Simulation summary

When [Au(NO3)(H2O)](aq) (linear, singlet, ligand bound by 1 O; ligand, in any protonation state: nitrate) is calculated with ωB97M-V/SMD//B3LYP-D4 with no outer waters, the HOMO energy is -9.849 eV, the LUMO energy (may be a diffuse state) is 0.547 eV, the continuum solvation energy is -94.8 kJ/mol and the dipole moment is 13.67 D.
When the reaction Rh(CO)(PF3)(g) + e⁻ → Rh(PF3)⁻(g) + CO⁺(g) + e⁻ is calculated with CCSD(T)//ωB97X-D3(BJ) (remark: not checked against measurements; some of this molecule's thresholds have a large triples correction), the thermochemical threshold energy at 0 K is 13.92 eV.
When bis(ethylbenzene)molybdenum adsorbed on a full inhibitor layer of butylphosphonic acid (bound by BuPO3H2 → PC4H10O3* + ½ H2; 5.9 per nm²), less one molecule per cell, on Mo (110), bare (1.54 nm² surface unit cell) is calculated with rev-vdW-DF2//r2SCAN+rVV10 (remark: not checked against measurements; the reference layer relaxed to a lower form), the molecular adsorption energy (negative if bound) is -0.46 eV.
We ran DFT (r2SCAN) on an In atom (bonded to 6 O; 3.66 Å from the defect) at interstitial H (charge +1; as a hydroxyl; nearest metals In at 2.5 Å, In at 2.6 Å, In at 2.7 Å, In at 2.8 Å and In at 3.0 Å) in amorphous In2O3 (a-In2O3) (remark: such values missed their lab check, which had only other elements; a learned potential made the glass; the sign means little, as η is near 1) and found that its quadrupole coupling C_Q of ¹¹⁵In is -160 MHz and its field-gradient asymmetry η is 0.94.